compound, space group, case, theory, remark, surface energy per unit area [J m-2]
Zr2Hf5N2(010) slab, No. 12, 6.6 Å slab, PET-OMat-S (machine-learned potential), -, 1.49
Li2RaSiS4, I-42m, "(100) surface, 13.2 Å film", GGA-PBEsol, -, 0.46
Ni3Te2Se4, C2/m, "(110) surface, 10.8 Å film", HSE06, doubtful: it includes the strain energy of another functional's geometry, 0.69
V3Mo3Si2, R32, "(10-10) surface, 7.8 Å film", GGA-PBEsol, -, 3.10